DFT results

compound, functional, B0 [GPa]
WC-type ZrTe, r²SCAN, 100